Calculated properties

| compound | symmetry | case | functional | remark | result |
|---|---|---|---|---|---|
| amorphous phase of In-Ga-Zn-O with 3:1:2 cation stoichiometry | - | O atom (bonded to 1 In, 1 Ga and 1 Zn; 2.48 Å from the defect) at interstitial H (charge +1; as a hydroxyl; nearest metals Zn at 2.3 Å, Zn at 2.5 Å, Zn at 2.8 Å, Ga at 3.1 Å and Zn at 3.1 Å) | HSE06 on r²SCAN geometries | such values missed their lab check; a learned potential made the glass | ¹⁷O QCC (C_Q) 5.10 MHz |
| amorphous In-Ga mixed oxide with a molar In-to-Ga ratio of 1:2 | - | O atom (bonded to 1 In and 2 Ga; 3.85 Å from the defect) at interstitial H (charge +1; as a hydroxyl; nearest metals Ga at 2.6 Å, Ga at 2.6 Å, Ga at 2.7 Å, Ga at 3.1 Å and In at 3.3 Å) | r²SCAN | such values missed their lab check; a learned potential made the glass; includes a lasting rearrangement of the glass | ¹⁷O QCC (C_Q) 5.90 MHz; EFG tensor asymmetry 0.26 |
| OsAl | Pm-3m | Co on Os's site, rich limits set by the pure elements or spontaneous vacancies, ignoring other compounds | RPBE on r²SCAN geometries | not checked against measurements | dissolution energy of Co from bulk Co (Os-rich) -0.24 eV; dissolution energy of Co from bulk Co (Al-rich) -0.96 eV |
| interstitial H near the Si(001)/Al2O3 interface | - | 0.5 Å into the amorphous Al2O3 from interface 1, the upper (001) face of Si against Al2O3, bonded to 1 O at charge +1, bonded to 1 Al at charge -1 | TASK | one site in one model; shallow levels aren't counted; its rebonding leaves an atom further out short of a bond; its depth differs with its charge | ground-state charge state in the p-type limit (E_F at the Si VBM) 1 e; stable charge state at the Si CBM -1 e |
| Si0.5Ge0.5(100)-(2×1):Cl (one Cl per dimer atom) | - | etch step (*Ge)(*Si)(*SiCl)GeCl + H(g) → (*Si)(*SiCl)GeHCl + *Ge• (H• breaking the Ge-Ge back bond), at a site with one Ge that starts bonded to Cl at 2.16, Si at 2.40, Si at 2.47 and Ge at 2.44 Å, whose 2.44 Å bond breaks, 1.22 nm² cell | r²SCAN+rVV10 | one random arrangement of the alloy | out-of-plane dipole change per cell with the reaction products still adsorbed (relative to the surface before reaction, positive outwards) 0.03 e Å |
| antipolar Pbca-ZrO2 with 6.25% of the host cations replaced by lanthanum and 1.56% of the oxygen sites left vacant to compensate | - | epitaxially strained to the (111) plane of the polar phase at -1% biaxial strain, in its own lowest-energy orientation, single Zr30La2O63 SQS | r²SCAN+rVV10 | not checked against measurements | pseudocubic short-axis length 5.044 Å; intermediate pseudocubic lattice parameter 5.105 Å; largest of the three pseudocubic cell lengths 5.272 Å |
| amorphous In-Ga oxide (In:Ga = 1:5) | - | O atom (neighbours Ga at 1.84 Å (which has 4 O), Ga at 1.89 Å (4 O), Ga at 1.95 Å (5 O); 2.71 Å from the defect) at an O vacancy (charge 0; the missing O was bonded to 3 Ga; nearest metals Ga at 1.5 Å, Ga at 1.8 Å, Ga at 2.4 Å, Ga at 2.9 Å and In at 3.6 Å), 1 eV broadening, energy scale calibrated to ZnO's measured peak | r²SCAN with a full core hole | such values missed their lab check; a learned potential made the glass | rising-edge energy at 0.25 Mb in the O K-edge absorption spectrum 533.06 eV; O K-edge absorption centroid position in the 528–548 eV window 538.79 eV; O K-edge NEXAFS peak energy (sole peak) 534.6 eV |
| P diffusion into the Si-terminated ZrSi2(021) surface | - | axes c < a < b, 1.6 P atoms/nm², from the most stable surface site to the most stable site within 2.58 Å below the surface | rev-vdW-DF2 + harmonic transition-state theory | not checked against measurements; rough, as the saddle is mainly a motion of other atoms; the saddle leads to a state with a displaced host atom | log₁₀(k/s⁻¹) at 200 °C -29.3; log₁₀(k/s⁻¹) at 300 °C -22.0; log₁₀(k/s⁻¹) at 400 °C -16.9 |
| GaAlAs2 (P-4m2) at a substitutional Si doping level of 1.4×10²¹/cm³ (12.5% of Ga positions) | - | long-range-ordered alloy, regularly spaced neutral dopants, constrained to the pristine r2SCAN cell, no SO coupling | r²SCAN | not checked against measurements | energy shift on doping of the lowest component of the split conduction band minimum -0.293 eV; spectral weight of the lowest CBM-derived level 47 %; shift of the second-lowest split CBM level upon doping -0.096 eV; spectral weight carried by the second-lowest level arising from the conduction-band-edge splitting 49 % |
| monoclinic HfO2 | P21/c | Rh on Hf's site, charge -2, spin 1/2, about C1 symmetry, nucleus: O with 2 Hf at 1.99 to 2.09 Å and 1 Rh at 2.02 Å, 2.02 Å from the atom with the most spin | r²SCAN on HSE06 geometries | in a test radical the isotropic part was over 25% off the all-electron value | isotropic part of the ¹⁷O hyperfine tensor -2.95 MHz; uniaxial hyperfine constant b of the oxygen-17 nucleus (A∥ = a + 2b) -0.31 MHz |
| aqueous-phase oxidation of the Si-Si bond of SiF3-Si(GeH3)3 (SiGe cluster model) by HO2⁻ | - | 1 M etchant, 3 extra explicit solvent waters, competing path to the lowest found, oxidation in multiple steps | PBE0-D3(BJ)/SMD//B3LYP-D4 | this method missed its lab check; rough, as a constrained structure stands in for a saddle | overall free-energy barrier ΔG‡ (25 °C, largest climb from the reactants or any earlier minimum) 58.4 kJ/mol |
| amorphous In-Ga oxide (In:Ga = 2:1) | - | O atom (neighbours Ga at 1.82 Å (which has 5 O), In at 2.09 Å (5 O), In at 2.31 Å (6 O); 2.55 Å from the defect) at interstitial H (charge -1; as H on metal; nearest metals Ga at 1.7 Å, In at 1.9 Å, Ga at 3.0 Å, In at 3.2 Å and In at 3.4 Å) | r²SCAN | such values missed their lab check; a learned potential made the glass; the structure isn't a minimum in HSE06; usually not the lowest form at this charge | ¹⁷O QCC (C_Q) 5.24 MHz; EFG tensor asymmetry 0.33 |
| C-type La2O3 | - | Cl dopant on an O site (ClO), using elemental reference phases for the atomic chemical potentials | HSE | not checked against measurements | midgap formation energy 1.53 eV; stable charge state q at midgap E_F 1 e; E_form at the VBM (q = +1) -0.94 eV |
| 1,3-CHD on Ru(0001) with 2.0 preadsorbed CH2CHCHCH2 per nm² | - | 1.02 nm² cell, chd: 1,3-cyclohexadiene | RPBE//rev-vdW-DF2 | the same calculation in rev-vdW-DF2 missed its lab check on clean surfaces | adsorption energy E_ads (negative = bound) -0.01 eV; ΔΔE_ads vs. clean surface (positive = weaker binding) 0.71 eV |
| Cl diffusion in the Cu bulk | - | - | r²SCAN+rVV10 | the same calculation in r2SCAN missed its lab check | E_m of the substitutional Cl–Cu vacancy pair 1.18 eV |
| a 6-atom Co cluster on α-cristobalite SiO2(101) with 4.9 single silanols per nm² | - | lowest flat-lying form | r²SCAN+rVV10 | may include a change of the surface itself; the flat form may be barely stable, or a saddle; the flat form isn't level | d_min(Co-Co) in the cluster 2.24 Å; min. distance to a surface hydrogen atom 1.98 Å; cluster net charge from Bader analysis 0.31 e; total Hirshfeld spin moment of the cluster 12.0 μB; E_adh, frozen free-cluster reference (positive = bound) 1.84 eV |
| pristine TiN(100) | - | C atom (in C3H7O; bonded to 3 H and C; one of 2 alike) of the adsorbed product of the step Ti(OiPr)4 → Ti(OiPr)3* + OiPr*, surface coverage 0.86 nm⁻² | r²SCAN on r²SCAN+rVV10 geometries | not fully relaxed in its magnetic state; the product may have lower forms | Bader atomic charge q(C) in the electronic ground state 0.11 e; CLS_max − CLS_min for C 1s over like atoms (initial state) 0.30 eV |
| gaseous MoH2F2 | - | name: difluorodihydridomolybdenum | binary-encounter-Bethe (BEB) theory on G0W0 levels//ωB97X-D3(BJ) | not checked against measurements; a ground state's spin is unsure | electron-impact TICS at 70 eV 7.95 Å²; electron-impact TICS at 100 eV 8.10 Å²; electron-impact TICS at 200 eV 6.96 Å²; electron-impact TICS at 500 eV 4.38 Å²; electron-impact TICS at 1000 eV 2.74 Å² |
| RuAl/Hf0.5Zr0.5O2/RuAl capacitor (polar Pca2_1 (001) film, (110) electrodes, short-circuited) | - | 8 cation monolayers, ordered alloy, CsCl-type RuAl adapted to the film's in-plane lattice, sharp single-domain model, polarization taken relative to cubic fluorite, top interface with 1/2 additional O per outermost cation, polarization pointing from the top interface toward the bottom | PBEsol on r²SCAN+rVV10 geometries | not checked against measurements; includes any change in the interface's reconstruction | formation energy of the O-rich interface from the stoichiometric one, referenced to O2 at 0 K without correction -3.32 eV per O added |
| SrZrO3 perovskite with 1 Mg on Zr sites and 1 oxygen vacancy per 8 f.u. | - | lowest-energy config. found, stress = 0, SG P1, pseudocubic a ≤ b ≤ c | GGA-PBEsol | the same calculation in PBEsol on the r2SCAN+rVV10 structure missed its lab check | optical dielectric constant along the a axis 4.47; ion-clamped dielectric constant along b 4.49; c-axis electronic dielectric constant 4.48 |
| rock salt GaN with Zn on 12.5% of the cation sites and Sn on 12.5% of the cation sites | - | stress-free, one quasi-random Ga36Zn6Sn6N48 cell | r²SCAN+rVV10 | - | ECN of Ga 5.9; average bond distance of Ga to its bonded neighbors 2.116 Å; ECN of Sn 6.0; average bond distance of Sn to its bonded neighbors 2.161 Å; ECN of Zn 5.8; average bond distance of Zn to its bonded neighbors 2.201 Å |
| a bilayer of PtSSe (S-Pt-Se from the bottom) on PtSe2 in AbC CbA stacking | - | sites lettered from the bottom, anions in capitals, strained to a common lattice | rev-vdW-DF2 | not checked against measurements; sensitive to the choice of valence shells | energy referenced to the AbC AcB stacking order 122.91 meV per unit cell; interlayer separation measured between the facing planes of atoms 3.666 Å |
| subsurface interstitial F under the Ru/Si-terminated CsCl-type RuSi(110) surface | - | F in its lowest-energy position at 2.15–4.3 Å depth, 1.4 atoms nm⁻² | r²SCAN+rVV10 on rescaled rev-vdW-DF2 geometries | the same calculation in rev-vdW-DF2 missed its lab check on pure metals | energy change on inserting one F atom into the solid from gaseous HF with evolution of ½ H2 gas (negative if energy is released) 4.41 eV; energy referenced to fluorine adsorbed on the surface 5.39 eV |
| HfZrO4 | Pc | Sc on Hf's site next to Ta on Hf's site, polar orthorhombic phase, Hf and Zr in alternate (001) planes, charge -1, spin 1/2, about C1 symmetry | HSE | - | net spin magnetization summed over all Hf sites 0.01 electrons; net spin magnetization summed over all O sites 0.23 electrons; net spin magnetization summed over all Sc sites 0.00 electrons; net spin magnetization summed over all Ta sites 0.69 electrons; net spin magnetization summed over all Zr sites 0.07 electrons |